First-principles data

We ran DD-r²SCAN on Sn on Si's site next to interstitial Cu in α-quartz SiO2 (space group P3221) (in its lowest form at each charge) (remark: the supercell may bias an open shell's anisotropy; not checked against measurements) and found that its gradient of formation energy against tensile biaxial strain, (001) plane, charge +2, p-type limit (E_F at VBM) is -89 meV/%, its lowest slope of formation energy vs. tensile strain among defect orientations, uniaxial stress along [100], charge +2, Fermi level at the valence band maximum is -105 meV/% and its max. dE_f/dε over orientations (uniaxial stress ∥ [100], tensile ε > 0, q = +2, E_F = E_VBM) is 17 meV/%.